Simulation summary

Pb4Se3Te (space group #44), (100) face, d_slab = 15.5 Å by r²SCAN → ionization energy 4.55 eV
trirutile nickel tantalate, point defect Ti_Ni, 1 out of 4 by MS-B86bl (remark: doubtful) → theoretical largest spacing between adjacent energy levels near the Fermi level 1.235 eV
Sn3Ge7Si2 (space group #8), point defect As_Ge (site 3 of 7), 1 out of 21 by HSE06 (remark: doubtful: it includes the strain energy of another functional's geometry) → substitution energy 0.55 eV
WAlO4 (space group Cmmm), (010) surface, 6.6 Å film by r²SCAN → DOS near EF (about ±0.2 eV) 0.406 states/eV per atom